Simulation summary

α-cristobalite SiO2(101) with 4.9 single silanols per nm², band of the bend of OH bonded to Si (mixed with the Si-O stretch of OH bonded to Si; motion of the slab's own bonds; 2 modes per cell) at the reacting site after the step O-Mo(NMe2)3* → O-MoH(NMe2)2* + MeN=CH2 (earlier: Mo(NMe2)4 binds at O-H and loses NMe2 as HNMe2), 1.6 nm² cell / r²SCAN+rVV10 (remark: not checked against measurements; the product may have lower forms) / infrared intensity (per cell, field normal to the surface): 14 km/mol